{"compound": "layered hexagonal phase of AlN with a neodymium cation fraction of 4.17%, constrained to stay flat", "system": "fully relaxed, single Al46Nd2N48 SQS", "method": "r2SCAN+rVV10", "average QTAIM atomic charge of Al [e]": 2.52, "average QTAIM atomic charge of Nd [e]": 1.82, "average QTAIM atomic charge of N [e]": -2.49}
{"compound": "8-formula-unit perovskite BaZrO3 cell containing 1 Ba in place of Zr and 1 vacant O site", "system": "minimum-energy configuration among those sampled, fully optimized, P1 symmetry, a ≤ b ≤ c in pseudocubic notation, monodomain, clamped-cell response at 0 K", "method": "r2SCAN+rVV10 with PBEsol's Born charges and ε∞", "remark": "not checked against measurements; seems to include a switch that may be irreversible; the cell is polar, so this may be a frozen ferroelectric's response", "dielectric constant along c between fields of ±1 MV/cm": 75.3, "field-induced polarisation along c at 1 MV/cm, stiffer sense [μC/cm2]": 4.32, "Wst at 1 MV/cm (along c, stiffer sense) [J/cm³]": 2.08, "P(1 MV/cm) − P(0) along c in the softer sense [μC/cm2]": 8.83, "capacitive energy density at a c-axis field of 1 MV/cm (dielectrically softer polarity) [J/cm³]": 2.42}
{"compound": "TiC", "space_group": "Fm-3m", "system": "Cl interstitial, most stable configuration, Cl on the site of a displaced C atom, 6 Ti and 4 C neighboring Cl, host C left off lattice positions, relative to Cl2 gas", "method": "r2SCAN", "remark": "not checked against measurements; the lowest interstitial has a host atom off its site, which may take a high barrier to reach", "solution energy without ZPE correction [eV]": 3.69, "E_sol (with ZPE) [eV]": 3.74}
{"compound": "InAlP2 (P-4m2) with Si on 6.25% of the P sites (1.4×10²¹ cm⁻³)", "system": "ordered alloy, periodic array of neutral dopants, at the undoped r2SCAN lattice, no spin-orbit coupling", "method": "LAK on r2SCAN geometries", "remark": "the same calculation in HSE06 missed its lab check", "calculated band-gap change ΔEg for jellium hole doping of the pure host to the same carrier concentration [eV]": 0.048, "Drude effective mass of the pure host with as many valence-band holes on a homogeneous negative background [m0]": 0.740, "unscreened plasma energy Ep of the host crystal with the same hole density compensated by jellium instead of dopant ions [eV]": 1.59}
{"compound": "SnF4 (001)", "system": "reaction Sn(acnac)2* + F* + Hacnac(g) → Sn(acnac)3* + HF(g) (acnac = 4-iminopent-2-en-2-olate) at a top Sn atom (originally bonded to 6 F), 1.65 nm^2 surface supercell", "method": "ωB97M-V//r2SCAN+rVV10", "remark": "not checked against measurements; a state may be metastable", "energy change on ligand uptake [eV]": -0.04}
{"compound": "fluorinated rutile SnO2(110), with 9.3 F per nm²", "system": "reaction Sn(Me2amd)* + F* + H(Me2amd)(g) → Sn(Me2amd)2* + HF(g) (Me2amd = N,N'-dimethylacetamidinate) at a top Sn atom (originally bonded to 5 O and 1 F), 1.29 nm² cell", "method": "RPBE//r2SCAN+rVV10", "remark": "not checked against measurements; a state may be metastable; sensitive to the slab's thickness", "energy change on ligand uptake [eV]": 2.09}
{"compound": "cubic Sc2O3", "space_group": "Ia-3", "system": "Al on Sc's site next to interstitial H, charge +1, on the Sc site with 6 O at 2.12 Å", "method": "r2SCAN", "remark": "such values missed their lab check, which had only other elements", "initial-state Sc 2p BE shift vs. pristine bulk (one atom, 2.7 Å from defect center) [eV]": 0.31, "initial-state Sc 2p BE shift vs. pristine bulk (one atom, 2.8 Å from defect center) [eV]": 0.24, "initial-state Sc 2p BE shift vs. pristine bulk (one atom, 3.0 Å from defect center) [eV]": 0.28, "scandium 2p initial-state core-level shift (CLS) in binding energy with respect to the pristine crystal, for the one atom with the lower value among 2 inequivalent types 3.1 Å from the center of the defect [eV]": 0.28, "initial-state Sc 2p core-level shift (CLS, binding-energy scale) from pristine bulk for one atom in the shell 3.1 Å from the defect center, higher in value of the shell's 2 site classes [eV]": 0.51, "initial-state Sc 2p BE shift vs. pristine bulk (one atom, 3.9 Å from defect center) [eV]": 0.28}
{"compound": "perovskite superlattice with SrTiO3 and SrZrO3 layered parallel to the (001) plane", "system": "2 then 2 cation planes, unstressed, s.g. Pmc2₁, a ≤ b in pseudocubic axes", "method": "PBEsol", "remark": "not checked against measurements; omits the quantum motion that keeps real SrTiO3 non-polar", "average polar displacement of Ti along a [Å]": 0.136, "average polar displacement of Ti along b [Å]": 0.136, "mean polar off-centring of titanium along the c axis [Å]": 0.000}
{"compound": "Mo diffusion along the coincidence interface of Ru(0001) with O-terminated α-quartz SiO2(0001)", "system": "near-coincidence 13:4 cell, rotated through 13.9°, SiO2 layer under -0.9% and -0.9% in-plane strain", "method": "RPBE", "remark": "the same calculation in r2SCAN missed its lab check; an idealized interface", "energy of substitutional Mo relative to the lowest-energy Mo configuration there [eV]": 0.00, "energy of the Mo_Ru–V_Ru pair relative to the most stable Mo state there [eV]": 0.41}
{"compound": "sixfold-coordinated site on the α-AlF3 (01-12) surface", "system": "ligand transfer F* + AlCl(CH3)2 → Cl* + AlF(CH3)2, which hands Cl to a top Al atom (originally bonded to 6 F; already with 2 Cl in place of as many F), 1.92 nm^2 surface supercell", "method": "r2SCAN+rVV10", "zero-point correction to the adsorption energy before reaction [eV]": 0.03}
{"compound": "Fe", "space_group": "Im-3m", "system": "tensile axis ∥ [110], all other σij = 0", "method": "PBEsol", "spacing of the Fe-Fe neighbours stretched most by the load at 0% strain in tension [Å]": 2.415, "spacing of the Fe-Fe neighbours stretched most by the load at 1% strain in tension [Å]": 2.427, "spacing of the Fe-Fe neighbours stretched most by the load at 2.5% strain in tension [Å]": 2.446, "spacing of the Fe-Fe neighbours stretched most by the load at 5% strain in tension [Å]": 2.481, "spacing of the Fe-Fe neighbours stretched most by the load at 7.5% strain in tension [Å]": 2.517, "spacing of the Fe-Fe neighbours stretched most by the load at 10% strain in tension [Å]": 2.553}
{"compound": "amorphous In-Ga-Zn oxide (In:Ga:Zn = 2:3:1)", "system": "O atom (neighbours Ga at 1.86 Å (which has 4 O), Ga at 1.93 Å (5 O), In at 2.24 Å (6 O); 2.55 Å from the defect) at interstitial H (charge -1; as H on metal; nearest metals Ga at 1.7 Å, Zn at 1.7 Å, Ga at 2.5 Å, In at 3.5 Å and In at 3.6 Å)", "method": "r2SCAN ΔSCF", "remark": "not checked against measurements; a learned potential made the glass; usually not the lowest form at this charge; includes a lasting rearrangement of the glass; without the cell's charged background, about 0.2 eV higher per unit of positive charge", "core-electron binding energy shift ΔCEBE of O 1s from the O mean in the defect-free film [eV]": -0.24}
{"compound": "amorphous HfSiO4 network", "system": "reaction Si-O + H2S → Si-SH + H-O of one molecule with one Si-O bond, initial state with the molecule next to one representative site: d(Si–O) = 1.62 Å, ∠Si–O–Si = 138°, attacked Si neighbors 4 O, leaving O neighbors 2 Si", "method": "r2SCAN+rVV10", "remark": "a learned potential made the glass", "Bader charge on Si at the site of attack [e]": 3.26, "partial charge (Bader) on the leaving O [e]": -1.63, "net atomic charge of the molecule's S from Bader analysis [e]": 0.09, "Bader effective charge of the H atom that undergoes transfer [e]": -0.03}
{"compound": "bare TiN(100)", "system": "ordered monolayer of the phosphonic acid C18H39O3P (R-PO(OH)2 → RPO3H* + ½ H2, R = octadecyl)", "method": "rev-vdW-DF2", "remark": "not checked against measurements; a small difference, which magnifies errors", "grafting energy per additional molecule between grafting densities of 3.20 and 3.74 nm⁻² (negative = favourable) [eV]": -4.6, "grafting energy per additional molecule between grafting densities of 3.74 and 4.48 nm⁻² (negative = favourable) [eV]": -5.0}
{"compound": "amorphous In-Ga-Zn oxide (In:Ga:Zn = 1:4:1)", "system": "In atom (neighbours O at 2.04, 2.15, 2.18 and 2.18 Å; H at 1.80 Å; nearest metal Zn at 2.85 Å; 1.8 Å from the defect) at interstitial H (charge -1; as H on metal; nearest metals In at 1.8 Å, Ga at 2.2 Å, Ga at 2.5 Å, Ga at 2.7 Å and In at 2.8 Å)", "method": "r2SCAN", "remark": "such values missed their lab check, which had only other elements; a learned potential made the glass; usually not the lowest form at this charge; includes a lasting rearrangement of the glass", "C_Q(¹¹⁵In) [MHz]": -95, "EFG asymmetry parameter η": 0.35}
{"compound": "bare (110) facet of GaP", "system": "etch step (*P)2(*PF)GaF → the surface without it + GaF(g) (GaF leaving; once the site has reacted with 1 F2), 1.25 nm^2 surface supercell", "method": "r2SCAN+rVV10", "remark": "a structure isn't fully relaxed; it's only for a move to another site; its electronic state is in doubt; the saddle may be that of another motion", "Ga–P separation at the saddle point (shortest of 3 bonds broken in the reaction) [Å]": 2.95, "Ga–P separation at the saddle point (longest of 3 bonds broken in the reaction) [Å]": 5.25, "ν_imag of the transition state (lower bound) [1/cm]": 209}
{"compound": "the reaction Hf(N(CH3)2)2Cp(NH)* → Hf(N(CH3)2)Cp(NH)* + N(CH3)2* on Hf/N-terminated HfN(100)", "method": "r2SCAN+rVV10//rev-vdW-DF2", "remark": "the same calculation in rev-vdW-DF2 missed its lab check", "activation energy (Ea) relative to the adsorbed reactant state [eV]": 0.53}
{"compound": "amorphous ternary oxide containing indium and gallium in a mole ratio of 1 to 5", "system": "O atom (bonded to 2 In and 1 Ga at 1.81 to 2.17 Å), non-defective cell, melt-quench realization 4", "method": "HSE06 on r2SCAN geometries", "remark": "such values missed their lab check; a learned potential made the glass", "C_Q(¹⁷O) [MHz]": 5.21}
{"compound": "the reaction Al(N(CH3)2)3Cl* → Al(N(CH3)2)2Cl* + N(CH3)2* on Al-terminated NiAl(100)", "method": "harmonic transition-state theory on RPBE//rev-vdW-DF2", "200 °C forward rate constant, log10(k/s⁻¹)": 6.1, "300 °C forward rate constant, log10(k/s⁻¹)": 7.4, "400 °C forward rate constant, log10(k/s⁻¹)": 8.2, "log10 of the backward rate constant in site⁻¹ s⁻¹ at 300 °C and unit coverages": -2.4}
{"compound": "single Pd atom adsorbed at a close-packed step of Au(100)", "method": "transition-state theory on RPBE with r2SCAN+rVV10's prefactor", "remark": "the same calculation in r2SCAN+rVV10 missed its lab check on barriers; the prefactor is assumed, and may be tenfold off", "rate constant k(25 °C) per path for descent of the step by the exchange mechanism [s⁻¹]": 920000, "rate constant k(100 °C) per path for descent of the step by the exchange mechanism [s⁻¹]": 1.9e+07, "rate constant k(250 °C) per path for descent of the step by the exchange mechanism [s⁻¹]": 5.9e+08, "rate constant k(400 °C) per path for descent of the step by the exchange mechanism [s⁻¹]": 4e+09}
{"compound": "H-covered buckled-dimer Si0.5Ge0.5(100)-p(2×2) (1.6 H per nm², starting from the bare surface)", "system": "1.23 nm^2 surface supercell", "method": "r2SCAN+rVV10", "remark": "from a provisional projection; one random arrangement of the alloy", "avg. ICOHP of intact Si–Ge/Si–Si back bonds, before modification, surface Si binding 1 added H [eV]": -5.58, "avg. ICOHP of intact Si–Ge/Si–Si back bonds, after modification, surface Si with 1 added H [eV]": -5.29}
{"compound": "N_O-H complex near the a-Al2O3/a-InGaZnO4 interface", "system": "0.6 angstroms inside the InGaZnO4 (amorphous) from interface 2", "method": "r2SCAN", "remark": "one site in one model; the glass itself may hold the carrier; the passivant doesn't stay bonded at the defect; includes a wider rearrangement of the stack; an unsure charge correction; the same calculation in HSE06 missed its lab check", "E(+6/0) − EV, with EV of amorphous InGaZnO4 [eV]": 0.66}
{"compound": "fragmentation of gaseous AsCl2(NiPr2) into AsCl2 and NiPr2⁻ upon electron capture", "method": "B2GP-PLYP-D3(BJ)//ωB97X-D3(BJ)", "remark": "not checked against measurements", "thermochemical threshold at 0 K [eV]": 1.87}
{"compound": "RhAl", "space_group": "Pm-3m", "system": "Ca diffusion via vacancies, substituting for Rh, as a complex with a vacant Rh site", "method": "optB86b-vdW on r2SCAN geometries", "remark": "not checked against measurements; may not be converged with the cell's size", "binding energy of the solute–vacancy pair (positive values mean binding) [eV]": 0.25}
{"compound": "CH2N(CH2)CH2CH2N adsorbed on Al-terminated Ni2Al3(10-11)", "method": "RPBE//rev-vdW-DF2", "remark": "the same calculation in rev-vdW-DF2 missed its lab check", "energy of formation from CH4(g), NH3(g) and H2(g) [eV]": 4.11}
{"compound": "bare rutile TiO2(110)", "system": "recoil ejection of O from the surface, kick along the outward normal to the O atom, which has 3 O-Ti bonds to the surface and lies 1.11 Å below the highest atom, 1.15 nm² cell at 0 K, one trajectory after a recoil of 11.02 eV", "method": "r2SCAN molecular dynamics", "instantaneous restoring force experienced by O at time 59.42 fs [eV/Å]": 0.28}
{"compound": "diamond cubic Si", "space_group": "Fd-3m", "system": "Ge on Si's site next to Se on Si's site, net spin 0 μB at charge +2 and 1 μB at charge +1", "method": "r2SCAN", "remark": "such values missed their lab check", "emission bandwidth at 0 K for electron capture by a center of charge +2 [eV]": 0.07, "0 K emission peak width (FWHM) for capture of a VBM hole by the +1 charge state [eV]": 0.07}
{"compound": "reaction Si2Cl6* → SiCl2SiCl3* + Cl* on Si-terminated tetragonal MoSi2(112) precovered with 3.0 (Cp) per nm²", "system": "cell cross-section 1.65 nm^2", "method": "harmonic transition-state theory on rev-vdW-DF2", "remark": "this method missed its lab check on clean surfaces' barriers; the layer rearranges into a higher form than its reference, and a lower one may exist; the search may have missed a lower arrangement of the layer; may be too fast, as any rise to the separated fragments isn't counted", "200 °C forward rate constant, log10(k/s⁻¹)": 2.7, "300 °C forward rate constant, log10(k/s⁻¹)": 4.5, "400 °C forward rate constant, log10(k/s⁻¹)": 5.8, "base-10 logarithm of the reaction probability per incident gas molecule at 300 °C, if not blocked by the layer": -7.5}
{"compound": "the reaction HI* → H* + I* on Co/Si-terminated CoSi(100) precovered with 6.0 I per nm²", "system": "1.17 nm² cell", "method": "r2SCAN+rVV10//rev-vdW-DF2", "remark": "the same calculation in rev-vdW-DF2 missed its lab check on clean surfaces' barriers; the slab's lower magnetic state isn't used; it binds differently on the clean surface; the clean surface's value is doubtful", "transition-state energy relative to that on the clean surface, both referenced to the gas phase [eV]": 1.11}
{"compound": "zinc-blende InP", "space_group": "F-43m", "system": "P on In's site next to Si on In's site, in its lowest form at each charge", "method": "DD-r2SCAN", "V_rel (q = +1, EF = VBM) [Å^3]": -24.8, "Ω_rel for q = +1 with EF at the conduction-band minimum [Å^3]": -10.8, "lowest (most negative or least positive) strain derivative of the formation energy among defect orientations, (001) biaxial tension, charge state +1, Fermi level at the valence band maximum [meV/%]": 13, "biaxial strain coefficient of the defect formation energy ((001) plane, tensile positive), highest value over all orientations, charge state +1, Fermi energy at the valence-band edge [meV/%]": 144, "strain sensitivity of the defect formation energy under [110] uniaxial tensile stress, signed minimum over orientations (q = +1, Fermi level at VBM) [meV/%]": -85, "max. dE_f/dε over orientations (uniaxial stress ∥ [110], tensile ε > 0, q = +1, EF = E_VBM) [meV/%]": 108}
{"compound": "a free-standing (100) film of 6 cation layers cut from polar orthorhombic (Pca21) Hf0.5Zr0.5O2", "system": "polar axis c, Hf and Zr in alternate planes, with 1 NH3 taken up on each face per 26 Å² cell", "method": "r2SCAN+rVV10", "remark": "not checked against measurements; the bare film is only metastable; sensitive to the arrangement of H", "ionisation potential shift relative to the clean slab (measured from the bulk valence band maximum, averaged over the two faces) [eV]": -1.18}
{"compound": "SiF4 + CH3SH → SiF3SCH3 + HF (gas-phase protonolysis)", "method": "ωB97X-D3(BJ)", "internuclear separation of the reacting Si–F bond in the first reactant [Å]": 1.57, "BO_Mayer(Si–F) of the reacting bond in reactant 1": 1.20, "Hirshfeld partial charge on the Si atom of the first reactant [e]": 0.69, "separation between the H and S atoms of the second reactant's reacting bond [Å]": 1.34, "Mayer's bond order for the reacting hydrogen-sulfur bond in the second-listed reactant": 0.98}